DFT results

With r2SCAN-D4//ωB97X-D3(BJ), we obtain for the gas-phase dissociation CF3COF → CF3CO + F (parent molecule: trifluoroacetyl fluoride) (remark: not checked against measurements) a bond dissociation energy at 0 K of 5.06 eV.
With HSE06 on r2SCAN geometries, we obtain for an O atom (bonded to 2 In and 1 Zn; 2.92 Å from the defect) at an O vacancy (charge 0; the missing O was bonded to 2 In, 1 Ga and 1 Zn; nearest metals Zn at 1.8 Å, Ga at 1.9 Å, In at 2.6 Å, In at 2.6 Å and Ga at 3.3 Å) in InGaZnO4 in a low-density amorphous state at 4.75 g/cm³ (remark: such values missed their lab check; a learned potential made the glass; the sign means little, as η is near 1) a quadrupole coupling C_Q of ¹⁷O of 5.32 MHz.
With RPBE//rev-vdW-DF2, we obtain for the reaction CH3C(CH2)CHC(CH3)CH2O* → dmpd* + O* on Ru(0001) (dmpd: 2,4-dimethylpentadienyl) an activation barrier from the adsorbed reactant of 0.68 eV.
With PBEsol (partly with r2SCAN force constants) + T-matrix and Boltzmann transport, we obtain for Sb incorporated on the In sublattice (Sb_In) in InN (indium nitride) (charge +2, no free-carrier scattering, 1e20 defects/cm³) (remark: the same calculation in r2SCAN missed its lab check on dopants that give free carriers; the defect's scattering is probably a little low; the host's gap nearly or wholly closes in this functional) a lattice thermal conductivity at 300 K (perpendicular to c) of 75.6 W/(m K) and a lattice thermal conductivity at 300 K (along c) of 79.6 W/(m K).
With r2SCAN with HSE06 band edges, we obtain for Ba incorporated on the Ge sublattice (Ba_Ge) in zincblende GeSi (with the pure elements as reservoirs) (remark: not converged with the cell's size; not checked against measurements) a formation energy with Fermi level in mid gap of 3.40 eV and a most stable charge with Fermi level in mid gap of -1 e.
Calculations on the gas-phase reaction VOCl3 → VOCl2 + Cl with a collision-limit estimate on CCSD(T)//PBE0-D3(BJ) (remark: not checked against measurements) yield a log10 of an upper bound on the high-pressure rate constant in s⁻¹ (200 °C) of -17.6, a log10 of an upper bound on the high-pressure rate constant in s⁻¹ (300 °C) of -11.5 and a log10 of an upper bound on the high-pressure rate constant in s⁻¹ (400 °C) of -7.2.
Calculations on a 6-atom Au cluster on θ-TaN(0001), with a full layer of NH in the places of the next N (unreacted with the surface) with r2SCAN+rVV10 (remark: this method missed its lab check; a larger cell may hold a lower, longer shape; the program warned about an electronic state; the slab's magnetism may be an artefact; an idealized termination) yield an energy of the heaped or upright form less the flat-lying form of 0.03 eV.
Calculations on a silicon dangling bond back-bonded to three carbon atoms near the interface of Al2O3 with the (0001) face of 4H-SiC (0.8 Å into the 4H-SiC from interface 1, the Si face, (0001), of 4H-SiC against Al2O3, total charge +1, reaction: Si-H + H in a bond of the channel → bare Si + H2) with HISS (remark: one path at one site in one model; an end point may not be fully relaxed; more than one step, with one saddle converged; the same calculation in HSE06 missed its lab check) yield an energy of the transition state relative to the neutral dangling bond alone, H2 in the gas and a hole at the valence edge of 4H-SiC of -1.57 eV.